Relaxed structures from a DFT study of interstitial O near the interface of amorphous HfO2 on monolayer MoS2

They can include metastable forms and reference structures, such as a clean host or a free molecule. Learned potentials proposed many of the starting structures, and made any amorphous part.

A periodic cell (H8Hf46Mo16O97S32, charge -2), relaxed in r2SCAN+rVV10:
199
Lattice="12.6898 0 0 0 10.9897 0 0 0 19.6023" pbc="T T T"
S 7.805 1.45 1.504
S 11.028 1.451 1.52
S 6.218 4.193 1.542
S 9.423 4.174 1.51
S 12.621 4.179 1.531
S 1.51 6.931 1.536
S 7.806 6.931 1.506
S 11.022 6.916 1.478
S 3.095 9.704 1.541
S 6.232 9.703 1.546
S 9.432 9.71 1.492
S 12.632 9.698 1.488
S 1.505 1.452 1.556
S 4.642 1.46 1.562
S 3.073 4.194 1.591
S 4.636 6.953 1.58
Mo 9.411 0.538 3.046
Mo 9.416 6.024 3.04
Mo 11.033 8.762 3.019
Mo 3.072 0.533 3.122
Mo 6.243 0.536 3.1
Mo 12.601 0.517 3.086
Mo 1.488 3.272 3.135
Mo 4.66 3.281 3.134
Mo 7.828 3.28 3.067
Mo 11.013 3.285 3.078
Mo 3.073 6.028 3.134
Mo 6.244 6.029 3.099
Mo 12.598 6.019 3.075
Mo 1.501 8.769 3.075
Mo 4.667 8.781 3.115
Mo 7.835 8.77 3.053
S 10.977 1.44 4.611
S 7.841 1.454 4.628
S 9.417 4.209 4.62
S 10.989 6.942 4.586
S 7.853 6.951 4.622
S 9.45 9.664 4.555
S 12.597 9.658 4.605
S 1.465 1.427 4.681
S 4.664 1.442 4.684
S 3.075 4.198 4.704
S 6.27 4.201 4.66
S 12.575 4.206 4.66
S 1.472 6.948 4.663
S 4.675 6.947 4.683
S 3.07 9.678 4.661
S 6.276 9.687 4.657
H 8.99 10.007 6.697
H 8.797 3.475 7.136
H 11.1 7.602 7.157
O 11.694 10.661 7.151
O 8.971 10.762 7.292
O 2.656 2.332 7.441
O 11.953 2.532 7.37
H 6.12 5.424 7.385
O 6.642 6.246 7.441
O 12.038 7.606 7.38
Hf 10.537 1.223 7.463
O 3.508 6.349 7.648
O 1.927 9.561 7.611
O 1.355 4.638 7.696
O 8.733 2.785 7.815
O 5.237 3.79 7.808
O 4.307 9.687 7.762
Hf 3.079 0.454 8.131
O 5.189 1.024 8.167
Hf 3.383 4.388 8.274
O 10.852 5.003 8.343
Hf 0.028 9.438 8.286
Hf 3.204 8.061 8.501
O 7.496 8.902 8.503
Hf 6.545 2.549 8.647
Hf 0.791 2.731 8.623
Hf 12.656 5.83 8.569
O 1.164 0.684 8.774
Hf 5.929 10.146 8.847
O 1.24 7.514 9.022
O 7.449 0.62 9.245
Hf 7.093 6.9 9.221
O 10.283 0.794 9.339
O 9.04 6.536 9.409
O 10.655 8.921 9.375
Hf 9.021 10.069 9.391
O 7.363 4.528 9.53
O 5.222 7.96 9.511
Hf 9.489 4.5 9.691
O 2.644 3.097 9.797
O 0.296 4.341 9.927
O 3.168 0.141 10.162
O 3.72 5.345 10.19
O 12.49 1.859 10.305
O 0.372 9.756 10.269
O 5.868 2.509 10.501
O 12.162 6.645 10.468
O 3.003 8.243 10.654
O 5.77 10.536 10.78
O 8.422 2.675 10.881
O 10.777 3.43 10.861
Hf 10.189 7.491 10.905
O 8.395 8.599 10.882
Hf 1.151 0.582 10.972
O 6.414 6.202 11.148
Hf 0.855 8.036 11.118
Hf 10.618 1.535 11.236
Hf 4.516 6.907 11.232
O 8.958 10.96 11.32
Hf 7.179 1.063 11.374
O 10.16 5.559 11.402
Hf 6.796 4.117 11.545
Hf 2.951 3.916 11.594
Hf 12.089 4.78 11.709
Hf 3.973 10.179 11.782
O 1.479 5.291 12.011
O 1.91 2.158 12.219
O 11.612 8.336 12.163
O 12.119 0.566 12.372
O 4.897 4.124 12.401
O 1.988 10.175 12.385
O 5.083 8.563 12.461
Hf 8.247 9.316 12.772
O 6.864 2.389 13.02
O 8.173 4.654 13.014
O 9.241 7.43 13.033
O 1.495 7.813 12.982
O 4.449 0.55 13.065
O 3.73 6.441 13.113
O 7.095 10.871 13.142
O 9.86 1.715 13.225
O 12.288 3.55 13.39
O 12.144 6.127 13.634
O 9.913 9.83 13.6
O 2.756 3.982 13.781
Hf 1.761 6.029 13.982
Hf 11.141 0.347 14.147
Hf 1.295 2.513 14.135
Hf 11.032 7.945 14.063
Hf 8.552 2.974 14.226
O 6 5.939 14.231
Hf 4.964 7.708 14.297
Hf 1.564 9.433 14.302
Hf 5.857 0.871 14.393
Hf 8.032 6.271 14.365
O 7.121 8.313 14.371
Hf 4.631 4.442 14.478
O 12.232 9.553 14.627
O 1.712 0.477 14.694
O 3.499 9.053 14.841
O 9.965 6.139 15.137
O 4.774 2.47 15.152
Hf 11.546 4.748 15.176
O 1.325 7.515 15.347
O 12.43 1.697 15.387
O 0.907 4.561 15.354
O 7.522 1.759 15.496
O 10.17 3.235 15.475
O 7.801 4.495 15.488
O 3.43 5.853 15.48
O 5.677 10.314 15.659
O 10.135 0.533 15.87
O 9.864 8.701 15.907
O 2.231 2.547 16.126
O 5.22 7.802 16.339
O 11.956 6.531 16.398
O 7.82 6.919 16.459
Hf 7.041 8.886 16.535
O 5.263 4.476 16.618
Hf 1.243 0.667 16.727
O 1.621 9.636 16.677
Hf 3.858 9.481 16.83
Hf 11.196 2.058 17.061
Hf 4.204 2.408 17.1
Hf 10.139 7.09 17.097
O 11.803 4.062 17.18
Hf 0.798 7.707 17.216
O 8.036 10.496 17.21
O 3.317 0.497 17.326
Hf 1.198 3.95 17.295
Hf 7.18 5.046 17.289
Hf 3.777 5.963 17.446
Hf 10.224 10.159 17.38
O 12.038 0.092 17.461
Hf 7.741 1.536 17.458
O 1.6 5.899 17.85
O 3.054 7.881 17.814
O 5.799 1.551 17.914
O 11.591 8.433 17.933
O 0.521 2.182 18.037
O 7.803 3.421 18.129
O 3.226 3.966 18.056
O 5.624 9.408 18.133
O 9.711 1.272 18.24
O 9.143 5.64 18.227
O 8.948 8.469 18.288
O 5.659 6.11 18.501
H 5.834 10.284 18.494
H 9.517 4.824 18.579
H 5.819 6.981 18.888
H 8.814 8.234 19.211

A periodic cell (H8Hf46Mo16O97S32, charge +1, net moment 1 μB), relaxed in r2SCAN+rVV10:
199
Lattice="12.6898 0 0 0 10.9897 0 0 0 19.6023" pbc="T T T"
S 12.575 9.765 1.449
S 1.449 1.519 1.514
S 4.594 1.529 1.519
S 7.753 1.518 1.472
S 10.972 1.52 1.491
S 9.376 4.236 1.494
S 12.561 4.242 1.5
S 6.176 4.254 1.51
S 1.452 6.998 1.493
S 4.585 7.023 1.54
S 7.761 6.995 1.475
S 10.964 6.978 1.45
S 3.044 9.773 1.493
S 6.186 9.774 1.512
S 9.377 9.772 1.455
S 3.022 4.261 1.55
Mo 9.356 0.6 3.01
Mo 12.546 0.583 3.048
Mo 7.778 3.344 3.042
Mo 9.364 6.088 3.018
Mo 12.547 6.086 3.039
Mo 1.451 8.836 3.03
Mo 7.783 8.836 3.021
Mo 10.978 8.829 2.984
Mo 3.021 0.602 3.075
Mo 6.189 0.605 3.065
Mo 1.437 3.339 3.093
Mo 4.61 3.348 3.092
Mo 10.961 3.344 3.059
Mo 3.02 6.096 3.09
Mo 6.193 6.094 3.06
Mo 4.616 8.851 3.07
S 9.393 9.729 4.525
S 1.417 1.491 4.631
S 4.607 1.511 4.641
S 7.787 1.517 4.598
S 10.915 1.486 4.582
S 6.214 4.269 4.622
S 9.365 4.27 4.601
S 12.53 4.274 4.622
S 1.424 7.019 4.618
S 4.622 7.018 4.632
S 7.796 7.017 4.588
S 10.941 7.013 4.554
S 12.549 9.721 4.557
S 3.023 9.751 4.609
S 6.219 9.754 4.62
S 3.027 4.269 4.659
H 8.851 10.054 6.676
H 8.904 3.444 7.118
H 11.098 7.275 7.101
O 11.542 10.551 7.148
O 11.869 2.452 7.201
O 1.636 9.323 7.19
O 8.863 10.766 7.327
O 2.461 2.543 7.413
H 6.221 5.507 7.36
O 11.987 7.447 7.436
Hf 10.459 1.153 7.454
O 6.763 6.298 7.518
O 3.661 6.432 7.602
O 1.439 4.861 7.652
O 5.323 3.859 7.784
O 1.516 10.526 7.758
O 8.837 2.821 7.864
O 5.183 1.146 8.201
Hf 3.484 4.511 8.216
O 3.989 9.855 8.213
Hf 0.662 3.013 8.312
Hf 12.391 9.314 8.352
O 11.198 4.833 8.466
O 7.425 8.946 8.548
Hf 3.183 1.086 8.625
Hf 6.646 2.665 8.652
Hf 0.131 5.951 8.676
Hf 3.354 7.985 8.714
Hf 5.863 10.233 8.829
O 1.29 7.691 9.053
O 7.423 0.663 9.273
Hf 7.203 6.951 9.281
O 10.348 0.724 9.376
O 1.012 1.379 9.362
O 9.185 6.412 9.389
O 10.624 8.853 9.383
Hf 8.972 10.04 9.412
O 7.486 4.462 9.564
O 5.243 7.851 9.585
O 3.3 2.946 9.729
Hf 9.641 4.389 9.672
O 0.736 4.254 10.012
O 3.533 5.503 10.102
O 0.351 9.844 10.211
O 3.05 0.243 10.451
O 5.963 2.56 10.503
O 11.171 3.161 10.603
O 12.265 6.608 10.556
O 3.049 8.201 10.839
O 5.662 10.572 10.75
O 8.426 8.498 10.853
O 8.558 2.666 10.959
Hf 10.211 7.35 10.977
O 6.532 6.202 11.145
Hf 1.077 0.567 11.194
Hf 0.871 8.15 11.21
Hf 10.278 1.546 11.304
O 8.822 10.911 11.307
Hf 7.053 1.047 11.405
O 10.274 5.336 11.387
Hf 4.588 6.754 11.381
Hf 2.878 3.93 11.467
Hf 6.831 4.158 11.571
Hf 12.228 4.675 11.722
Hf 3.94 10.077 11.862
O 1.711 2.286 12.13
O 1.494 5.341 12.089
O 11.589 8.363 12.132
O 11.968 0.726 12.207
O 4.841 4.427 12.205
O 5.229 8.522 12.431
O 1.876 10.085 12.4
Hf 8.21 9.27 12.771
O 6.786 2.422 13.011
O 8.188 4.645 13.04
O 9.268 7.366 12.987
O 4.402 0.473 13.122
O 1.409 7.814 13.07
O 7.047 10.85 13.132
O 9.741 1.671 13.274
O 3.713 6.562 13.255
O 12.252 3.534 13.405
O 12.112 6.116 13.641
O 9.877 9.824 13.558
O 2.828 3.928 13.687
Hf 1.774 6.036 14.041
Hf 11.024 7.931 14.078
Hf 11.119 0.345 14.154
Hf 1.298 2.562 14.175
O 5.995 5.968 14.203
Hf 8.493 2.978 14.3
Hf 5.045 7.799 14.333
Hf 5.829 0.833 14.443
Hf 8.036 6.259 14.404
O 7.194 8.304 14.405
Hf 1.54 9.402 14.4
Hf 4.628 4.47 14.503
O 1.671 0.492 14.644
O 12.2 9.582 14.571
O 3.507 9.068 14.816
O 4.775 2.473 15.141
Hf 11.525 4.74 15.184
O 9.963 6.138 15.157
O 0.905 4.51 15.32
O 12.413 1.714 15.365
O 1.317 7.5 15.411
O 7.48 1.73 15.519
O 10.14 3.232 15.472
O 7.751 4.497 15.503
O 3.351 5.702 15.547
O 5.679 10.224 15.63
O 10.138 0.517 15.833
O 9.923 8.674 15.886
O 2.235 2.545 16.119
O 11.964 6.498 16.439
O 5.202 7.764 16.369
O 7.819 6.897 16.479
O 5.26 4.472 16.617
Hf 7.049 8.854 16.624
Hf 1.243 0.674 16.716
O 1.604 9.633 16.654
Hf 3.848 9.458 16.847
Hf 11.194 2.047 17.062
Hf 4.205 2.407 17.103
Hf 10.149 7.076 17.122
O 11.805 4.04 17.166
O 8.048 10.49 17.155
O 3.316 0.481 17.284
Hf 1.196 3.94 17.305
Hf 7.177 5.038 17.338
Hf 0.788 7.683 17.285
O 12.04 0.08 17.418
Hf 10.228 10.149 17.376
Hf 7.724 1.514 17.495
Hf 3.764 5.934 17.49
O 3.025 7.868 17.816
O 5.78 1.513 17.91
O 1.587 5.872 17.889
O 0.518 2.166 18.02
O 11.575 8.427 17.957
O 7.811 3.397 18.127
O 3.22 3.936 18.072
O 5.602 9.433 18.137
O 9.715 1.224 18.214
O 9.14 5.624 18.227
O 8.906 8.473 18.252
O 5.651 6.053 18.52
H 5.78 10.317 18.497
H 9.518 4.84 18.644
H 5.808 6.826 19.076
H 8.768 8.278 19.185

A periodic cell (H8Hf46Mo16O97S32, charge +2), relaxed in r2SCAN+rVV10:
199
Lattice="12.6898 0 0 0 10.9897 0 0 0 19.6023" pbc="T T T"
S 1.389 1.507 1.535
S 4.535 1.516 1.541
S 7.698 1.514 1.494
S 10.909 1.512 1.512
S 9.312 4.235 1.51
S 12.499 4.235 1.518
S 6.117 4.253 1.523
S 1.393 6.987 1.513
S 7.703 6.993 1.493
S 10.904 6.978 1.471
S 2.983 9.762 1.517
S 6.121 9.764 1.539
S 9.315 9.768 1.483
S 12.511 9.757 1.47
S 2.963 4.251 1.563
S 4.529 7.012 1.556
Mo 9.296 0.598 3.032
Mo 9.303 6.085 3.033
Mo 1.388 8.827 3.049
Mo 7.722 8.832 3.04
Mo 10.918 8.825 3.007
Mo 2.959 0.593 3.1
Mo 6.132 0.6 3.083
Mo 12.482 0.575 3.067
Mo 1.377 3.329 3.104
Mo 4.551 3.34 3.103
Mo 7.716 3.341 3.055
Mo 10.897 3.339 3.071
Mo 2.96 6.084 3.104
Mo 6.133 6.088 3.074
Mo 12.483 6.078 3.055
Mo 4.549 8.837 3.096
S 9.333 9.728 4.541
S 1.356 1.493 4.641
S 7.729 1.515 4.614
S 10.86 1.487 4.597
S 6.155 4.263 4.63
S 9.304 4.267 4.611
S 12.468 4.264 4.629
S 1.363 7.006 4.626
S 4.564 7 4.645
S 7.736 7.011 4.601
S 10.882 7.004 4.568
S 2.948 9.735 4.618
S 12.49 9.717 4.572
S 6.161 9.75 4.634
S 4.553 1.507 4.652
S 2.968 4.254 4.664
H 8.933 10.067 6.709
O 11.607 10.572 7.136
O 11.929 2.484 7.191
H 8.949 3.441 7.155
H 11.046 7.302 7.223
O 1.748 9.204 7.176
O 2.509 2.44 7.324
O 8.934 10.802 7.333
H 6.248 5.462 7.392
O 11.985 7.452 7.393
Hf 10.532 1.17 7.516
O 6.759 6.286 7.494
O 1.484 4.841 7.628
O 3.652 6.491 7.648
O 5.337 3.869 7.782
O 1.59 10.45 7.837
O 8.869 2.798 7.88
O 4.058 9.933 8.078
O 5.207 1.151 8.226
Hf 0.774 2.964 8.284
Hf 3.52 4.547 8.252
Hf 12.481 9.306 8.323
O 11.092 4.907 8.409
Hf 3.181 0.957 8.544
O 7.487 8.949 8.517
Hf 0.102 5.903 8.648
Hf 3.256 8.123 8.598
Hf 6.648 2.639 8.665
Hf 5.899 10.205 8.852
O 1.253 7.644 9.057
O 7.453 0.647 9.28
O 1.01 1.32 9.332
Hf 7.19 6.971 9.255
O 10.408 0.707 9.415
O 9.145 6.431 9.41
O 10.66 8.845 9.368
Hf 9.018 10.038 9.424
O 5.248 7.994 9.507
O 7.484 4.448 9.562
O 3.179 2.978 9.668
Hf 9.625 4.399 9.669
O 0.632 4.26 9.925
O 3.616 5.452 10.15
O 0.357 9.828 10.223
O 3.082 0.259 10.432
O 5.963 2.548 10.514
O 12.252 6.588 10.539
O 11.145 3.168 10.603
O 3.034 8.276 10.729
O 5.685 10.577 10.767
O 8.434 8.513 10.859
O 8.553 2.655 10.977
Hf 10.216 7.349 10.966
O 6.456 6.2 11.093
Hf 1.093 0.565 11.182
Hf 0.851 8.126 11.186
Hf 10.288 1.552 11.329
Hf 4.555 6.907 11.271
O 8.849 10.913 11.324
Hf 7.072 1.041 11.418
O 10.272 5.341 11.385
Hf 2.971 3.9 11.498
Hf 6.836 4.153 11.577
Hf 12.231 4.661 11.695
Hf 3.957 10.149 11.889
O 1.518 5.275 12.048
O 1.744 2.277 12.131
O 11.608 8.348 12.135
O 11.994 0.734 12.22
O 4.893 4.22 12.308
O 5.19 8.557 12.448
O 1.91 10.116 12.408
Hf 8.238 9.271 12.776
O 6.845 2.398 13.036
O 8.199 4.65 13.043
O 9.281 7.369 12.992
O 1.474 7.809 13.025
O 4.437 0.559 13.115
O 3.739 6.51 13.128
O 7.06 10.831 13.144
O 9.771 1.671 13.301
O 12.269 3.533 13.403
O 12.151 6.116 13.623
O 9.907 9.819 13.571
O 2.826 3.935 13.725
Hf 1.801 6.021 13.995
Hf 11.047 7.92 14.077
Hf 11.148 0.337 14.162
Hf 1.312 2.557 14.17
O 6.018 5.929 14.197
Hf 8.521 2.987 14.307
Hf 5.015 7.717 14.308
Hf 5.871 0.851 14.449
Hf 8.048 6.261 14.403
O 7.176 8.294 14.388
Hf 1.569 9.399 14.381
Hf 4.66 4.423 14.484
O 12.228 9.566 14.577
O 1.69 0.49 14.655
O 3.542 9.076 14.8
O 9.981 6.136 15.148
O 4.799 2.462 15.177
Hf 11.555 4.745 15.169
O 0.933 4.524 15.324
O 12.435 1.715 15.378
O 1.357 7.495 15.374
O 7.507 1.746 15.544
O 10.17 3.237 15.485
O 7.784 4.502 15.523
O 3.437 5.791 15.479
O 5.699 10.281 15.681
O 10.161 0.517 15.847
O 9.923 8.682 15.897
O 2.252 2.542 16.131
O 5.23 7.78 16.343
O 11.983 6.529 16.392
O 7.836 6.91 16.484
O 5.277 4.478 16.635
Hf 7.068 8.871 16.582
O 1.633 9.633 16.638
Hf 1.261 0.673 16.72
Hf 3.881 9.471 16.829
Hf 11.214 2.06 17.062
Hf 4.22 2.402 17.127
Hf 10.168 7.075 17.113
O 11.825 4.061 17.169
Hf 0.818 7.692 17.245
O 8.066 10.494 17.195
O 3.33 0.482 17.314
Hf 1.214 3.945 17.3
Hf 7.183 5.052 17.34
O 12.06 0.084 17.438
Hf 10.249 10.149 17.379
Hf 7.738 1.524 17.513
Hf 3.791 5.95 17.451
O 3.06 7.879 17.807
O 1.615 5.886 17.861
O 5.798 1.527 17.961
O 0.531 2.177 18.035
O 11.61 8.418 17.957
O 3.238 3.954 18.074
O 9.733 1.247 18.233
O 7.81 3.414 18.162
O 9.162 5.635 18.248
O 5.637 9.391 18.15
O 8.959 8.47 18.276
O 5.657 6.12 18.529
H 5.832 10.274 18.505
H 9.54 4.813 18.582
H 5.807 7.009 18.879
H 8.819 8.224 19.195

A periodic cell (H8Hf46Mo16O97S32, charge -2), relaxed in r2SCAN+rVV10:
199
Lattice="12.6898 0 0 0 10.9897 0 0 0 19.6023" pbc="T T T"
S 12.575 9.927 1.444
S 1.457 1.696 1.501
S 4.604 1.698 1.529
S 7.762 1.69 1.5
S 10.966 1.701 1.493
S 6.19 4.422 1.538
S 9.375 4.4 1.527
S 12.555 4.414 1.512
S 10.96 7.138 1.463
S 1.458 7.164 1.507
S 7.76 7.156 1.499
S 3.047 9.938 1.509
S 6.182 9.944 1.525
S 9.369 9.95 1.462
S 3.035 4.439 1.556
S 4.597 7.195 1.557
Mo 9.37 0.775 3.032
Mo 12.547 0.761 3.029
Mo 9.366 6.255 3.044
Mo 1.448 9.008 3.038
Mo 7.781 9.005 3.031
Mo 10.975 8.998 2.981
Mo 3.018 0.777 3.077
Mo 6.195 0.772 3.081
Mo 1.439 3.51 3.089
Mo 4.616 3.515 3.103
Mo 7.782 3.509 3.078
Mo 10.968 3.507 3.083
Mo 3.03 6.268 3.105
Mo 6.193 6.263 3.086
Mo 12.547 6.255 3.052
Mo 4.616 9.022 3.094
S 9.394 9.9 4.528
S 10.952 1.649 4.611
S 1.404 1.667 4.613
S 7.796 1.672 4.63
S 6.209 4.436 4.647
S 9.374 4.437 4.631
S 12.543 4.44 4.641
S 1.427 7.19 4.629
S 7.795 7.191 4.614
S 10.947 7.193 4.567
S 3.01 9.935 4.632
S 6.224 9.923 4.636
S 12.539 9.903 4.551
S 4.606 1.676 4.651
S 3.029 4.427 4.666
S 4.622 7.193 4.662
H 9.466 10.17 6.678
O 2.496 1.642 7.108
O 12.399 2.437 7.217
H 8.892 3.273 7.177
H 11.17 7.034 7.221
O 12.163 10.407 7.321
H 6.394 5.279 7.393
O 12.111 7.134 7.417
O 9.472 10.783 7.42
O 6.796 6.156 7.506
O 3.695 6.456 7.515
O 4.554 9.356 7.483
O 5.375 3.692 7.709
O 1.674 4.427 7.686
Hf 11.249 1.021 7.899
O 1.999 9.409 7.852
Hf 3.292 0.077 7.985
O 8.756 2.84 8.032
O 5.257 0.863 8.076
Hf 3.666 4.613 8.205
O 11.074 4.67 8.416
Hf 0.056 8.91 8.4
Hf 1.293 2.428 8.498
O 7.554 8.823 8.47
Hf 6.6 2.419 8.65
Hf 0.172 5.472 8.589
Hf 3.393 8.011 8.664
Hf 5.936 10.011 8.879
O 1.388 7.204 9.041
O 7.441 0.52 9.26
O 9.186 6.307 9.335
Hf 7.222 6.858 9.272
O 10.728 8.767 9.359
Hf 9.052 9.986 9.385
O 10.148 0.71 9.546
O 12.549 1.243 9.502
O 3.1 3.126 9.543
O 2.236 0.793 9.561
Hf 9.545 4.284 9.632
O 7.391 4.4 9.616
O 5.325 7.731 9.623
O 3.979 10.063 9.73
O 0.748 4.055 10.106
O 3.635 5.478 10.073
O 0.538 9.47 10.296
O 12.168 6.388 10.369
O 5.918 2.405 10.512
O 11.041 3.18 10.7
O 8.475 8.408 10.813
Hf 10.221 7.29 10.874
O 3.064 7.978 10.882
O 6.139 10.184 10.941
O 8.49 2.584 11.034
Hf 0.976 0.402 11.07
O 6.605 6.138 11.227
Hf 0.962 7.663 11.155
Hf 2.673 3.925 11.305
Hf 10.267 1.504 11.357
O 10.186 5.316 11.43
Hf 4.643 6.628 11.387
O 8.823 10.815 11.376
Hf 7.039 0.93 11.475
Hf 6.813 4.055 11.57
Hf 12.095 4.633 11.696
Hf 4.129 9.895 11.692
O 1.676 2.186 12.049
O 1.429 5.524 11.961
O 11.642 8.117 12.104
O 4.8 4.37 12.184
O 11.95 0.627 12.265
O 2.175 10.255 12.329
O 5.221 8.39 12.497
Hf 8.178 9.221 12.701
O 4.728 0.489 12.771
O 9.216 7.338 13.013
O 1.475 7.864 13.044
O 6.77 2.399 13.074
O 8.163 4.595 13.078
O 9.728 1.619 13.347
O 3.7 6.445 13.281
O 7.243 10.864 13.345
O 12.237 3.511 13.395
O 9.902 9.717 13.516
O 2.679 3.959 13.586
O 12.147 6.074 13.673
Hf 1.717 6.027 14.018
Hf 11.008 7.889 14.016
Hf 1.261 2.51 14.092
Hf 11.079 0.249 14.156
O 5.976 5.874 14.244
Hf 8.471 2.942 14.307
Hf 1.596 9.441 14.294
Hf 5.818 0.822 14.39
Hf 4.536 4.427 14.376
Hf 8.021 6.226 14.394
Hf 4.996 7.683 14.368
O 7.13 8.253 14.418
O 12.24 9.525 14.526
O 1.716 0.495 14.616
O 3.513 9.038 14.831
O 4.687 2.447 15.057
Hf 11.511 4.721 15.203
O 9.964 6.137 15.154
O 12.407 1.649 15.343
O 0.876 4.498 15.323
O 1.33 7.496 15.378
O 10.144 3.201 15.49
O 3.321 5.65 15.537
O 7.42 1.747 15.565
O 7.815 4.486 15.55
O 5.633 10.239 15.653
O 10.109 0.476 15.851
O 9.897 8.684 15.914
O 2.218 2.54 16.08
O 5.183 7.729 16.394
O 11.963 6.466 16.455
O 7.804 6.902 16.506
O 5.252 4.413 16.611
Hf 7.023 8.857 16.568
O 1.608 9.631 16.62
Hf 1.235 0.662 16.684
Hf 3.834 9.461 16.84
Hf 11.18 2.018 17.038
Hf 4.197 2.421 17.053
Hf 10.148 7.076 17.114
O 11.796 4.011 17.18
Hf 0.798 7.678 17.244
O 8.014 10.464 17.224
O 3.301 0.48 17.269
Hf 1.19 3.92 17.279
Hf 7.153 5.019 17.333
O 12.032 0.062 17.421
Hf 10.218 10.132 17.401
Hf 7.69 1.504 17.512
Hf 3.747 5.909 17.465
O 3.006 7.855 17.806
O 5.743 1.519 17.918
O 1.589 5.855 17.875
O 11.608 8.421 17.941
O 0.523 2.142 18
O 3.202 3.91 18.065
O 5.589 9.383 18.144
O 9.703 1.234 18.216
O 7.77 3.389 18.17
O 9.143 5.608 18.218
O 8.983 8.46 18.318
O 5.611 6.046 18.533
H 5.791 10.25 18.526
H 9.527 4.811 18.601
H 5.761 6.897 18.965
H 8.851 8.225 19.241
